## rhombohedral Cs2Ca(SeO3)2 [R-3m]
r²SCAN+rVV10 results
net magnetization: 0.00 μB per atom

## CdI2-type GeI2 [P-3m1]
rev-vdW-DF2 results
net magnetization: 0.00 μB per atom

## tetragonal Tl4SnS3 [I4/mcm]
r²SCAN+rVV10 results
net magnetization: 0.00 μB per atom

## Zr2NbIn [P4/mmm]
r2SCAN results
net magnetization: 0.00 μB per atom

## Ga3BO6 [Pnma]
r2SCAN results
net magnetization: 0.00 μB per atom

## orthorhombic CaZn2 [Imma]
r²SCAN+rVV10 results
net magnetization: 0.00 μB per atom

## tetragonal RbIrSi [P4/nmm]
vdW-DF3-opt2 results
net magnetization: 0.00 μB per atom

## orthorhombic YCoC2 [Amm2]
r2SCAN results
net magnetization: 0.00 μB per atom

## FeSe2 [Pa-3]
r²SCAN+rVV10 results
net magnetization: 0.00 μB per atom

## PtSn4-type IrSn4
r2SCAN results
net magnetization: 0.00 μB per atom

## trigonal CdTc2O6S2 [P-3m1]
r2SCAN results
net magnetization: 0.00 μB per atom

## tetragonal ZrGeTe [P4/nmm]
r²SCAN+D4 results
net magnetization: 0.00 μB per atom